Calculated properties

Crystal, Method, Remark, Mean Born charge (Ca) [e], Mean Born charge (N) [e], Mean Born charge (O) [e], Mean Born charge (Si) [e], Mean Born charge (Y) [e]
amorphous Si0.72Ca0.17Y0.11O1.02N0.5, r2SCAN+rVV10, a learned potential made the glass, 2.38, -2.20, -1.89, 3.10, 3.59